Calculated properties

- bare Mo(110) slab, reaction [C4H9S]* + MoO2Br2 → Br* + [C4H9S]MoO2Br* at a full inhibitor layer of butanethiol (bound by BuSH → C4H9S* + ½ H2; 5.9 per nm²), 1.54 nm² surface unit cell, gas-phase pressure of 10 Pa: transition-state theory on optB88-vdW//r2SCAN+rVV10 (remark: not checked against measurements; from a constrained structure, not a true saddle; other bonds change too; the adsorbed precursor is ionized, so this holds only at about one per cell; the top may be a constrained point on the way into the layer; with estimated vibrations) log10 of the net rate per site in s⁻¹ at 250 °C, for this reaction in the absence of competing ones -14.5, log10 of the net rate per site in s⁻¹ at 400 °C, for this reaction in the absence of competing ones -11.5, log10 of the net rate per site in s⁻¹ at 550 °C, for this reaction in the absence of competing ones -9.5
- bare Cu(111) slab, MoO2Cl2 adsorbed on a full inhibitor layer of acetic acid (bound by AcOH → C2H3O2* + ½ H2; 6.7 per nm²), less one molecule per cell,, 1.48 nm² surface unit cell, gas-phase pressure of 10 Pa: transition-state theory on optB88-vdW//r2SCAN+rVV10 (remark: not checked against measurements; a small barrier may precede the bound state; the inhibitors move aside, over an unknown barrier; with estimated vibrations) log10(equilibrium coverage) of the molecularly adsorbed species at 400 °C, as a fraction of sites and with reactions neglected -5.0
- (101) surface of α-cristobalite SiO2 with 4.9 single Si-OH groups per nm², reaction O-H* + Ru(PhEt)(Et-chd) → O-Ru(PhEt)(Et-chd·H)* (Ru(PhEt)(Et-chd) = (1-ethyl-1,4-cyclohexadiene)(ethylbenzene)ruthenium), 1.63 nm² surface unit cell, gas-phase pressure of 10 Pa: transition-state theory on rev-vdW-DF2//r2SCAN+rVV10 (remark: this method missed its lab check on sticking probabilities; a lower path may exist; the product can fall back, so it assumes a further step that takes 1 s) log10 of the net rate per site in s⁻¹ at 150 °C, for this reaction in the absence of competing ones -12.6, log10 of the net rate per site in s⁻¹ at 250 °C, for this reaction in the absence of competing ones -13.2, log10 of the net rate per site in s⁻¹ at 350 °C, for this reaction in the absence of competing ones -13.6, log10 of the net rate per site in s⁻¹ at 450 °C, for this reaction in the absence of competing ones -13.9
- amorphous HfO2 surface with OH groups at a density of 6.7 nm⁻², following the adsorption step Ru(PhEt)(Et-chd) + O-H* → O-Ru(PhEt)(Et-chd·H)*, reaction Ru(PhEt)(Et-chd·H)* + H2 → RuH(PhEt)(Et-chd·H)* + H* (with that H on an atom that held the fragment), 1.19 nm² surface unit cell, gas-phase pressure of 10 Pa: transition-state theory on HSE06-D3(BJ)//r2SCAN+rVV10 (remark: not checked against measurements; a lower path may exist; one patch of a glass that a learned potential made; the precursor's own reaction is doubtful; the product can fall back, so it assumes a further step that takes 1 s; with estimated vibrations) log10 of the net rate per site in s⁻¹ at 150 °C, for this reaction in the absence of competing ones -20.5, log10 of the net rate per site in s⁻¹ at 250 °C, for this reaction in the absence of competing ones -18.6, log10 of the net rate per site in s⁻¹ at 350 °C, for this reaction in the absence of competing ones -17.3, log10 of the net rate per site in s⁻¹ at 450 °C, for this reaction in the absence of competing ones -16.4
- bare Ru(0001) slab, reaction Ru(tmm)(CO)3 → C7H5O3Ru* + H* (by C-H scission; Ru(tmm)(CO)3 = tricarbonyl(trimethylenemethane)ruthenium) at a full inhibitor layer of butanoic acid (bound by nPrCOOH → C4H7O2* + ½ H2; 6.3 per nm²), less one molecule per cell,, 1.57 nm² surface unit cell, gas-phase pressure of 10 Pa: transition-state theory on r2SCAN+rVV10 (remark: not checked against measurements; from a constrained structure, not a true saddle; the inhibitors move aside, over an unknown barrier; the top may be a constrained point on the way into the layer; with estimated vibrations) Arrhenius activation energy of the reaction from the adsorbed state at 250 °C 1.92 eV, log10 of the pre-exponential factor for the reaction from the adsorbed state in s⁻¹ at 250 °C 12.1, log10(k/s⁻¹) from the adsorbed state at 250 °C -6.5, log10 kr (reverse reaction, kr in s⁻¹) at 250 °C 2.2, base-10 logarithm of the reactive sticking coefficient, 250 °C -21.5
- bare W(110) slab, reaction [C4H9S]* + HfCpCl3 → Cl* + [C4H9S]Hf(C5H5)Cl2 (HfCpCl3 = trichloro(cyclopentadienyl)hafnium) at a full inhibitor layer of butanethiol (bound by BuSH → C4H9S* + ½ H2; 6.1 per nm²), less one molecule per cell,, 1.48 nm² surface unit cell, gas-phase pressure of 10 Pa: transition-state theory on rev-vdW-DF2//r2SCAN+rVV10 (remark: not checked against measurements; from a constrained structure, not a true saddle; the reference layer relaxed to a lower form; the separated products may be too high; with estimated vibrations) log10 of the net rate per site in s⁻¹ at 150 °C, for this reaction in the absence of competing ones -19.8, log10 of the net rate per site in s⁻¹ at 250 °C, for this reaction in the absence of competing ones -16.3, log10 of the net rate per site in s⁻¹ at 350 °C, for this reaction in the absence of competing ones -14.0
- amorphous Al2O3 film surface with an areal OH density of 7.2/nm², reaction [C2H3O2]* + MoO2(acac)2 → acac* + [C2H3O2]MoO2(acac)* (MoO2(acac)2 = bis(acetylacetonato)dioxomolybdenum) at a full inhibitor layer of acetic acid (bound by AcOH + OH* → C2H3O2* + H2O; 5.4 per nm²), less one molecule per cell,, 1.11 nm² surface unit cell, gas-phase pressure of 10 Pa: transition-state theory on rev-vdW-DF2//r2SCAN+rVV10 (remark: not checked against measurements; from a constrained structure, not a true saddle; one patch of a glass that a learned potential made; the product can fall back, so it assumes a further step that takes 1 s; the reference layer relaxed to a lower form; the slab has a lower form; with estimated vibrations) log10 of the net rate per site in s⁻¹ at 150 °C, for this reaction in the absence of competing ones -27.8, log10 of the net rate per site in s⁻¹ at 250 °C, for this reaction in the absence of competing ones -25.8, log10 of the net rate per site in s⁻¹ at 350 °C, for this reaction in the absence of competing ones -24.5
- bare Pt(111) slab, reaction C4H9S* → C4H9* + S* at a full inhibitor layer of butanethiol (bound by BuSH → C4H9S* + ½ H2; 5.4 per nm²), simulation cell cross-section 1.67 nm²: transition-state theory on rev-vdW-DF2//r2SCAN+rVV10 (remark: r2SCAN+rVV10 missed its lab check on layers' densities and losses; the reference surface relaxed to a lower form; with estimated vibrations) Ea(forward, 250 °C) in the Arrhenius rate law 0.69 eV, log10 k_fwd (k_fwd in s⁻¹) at 250 °C 6.3, log10 of forward reaction events per site per second at 250 °C, disregarding the reverse reaction 6.3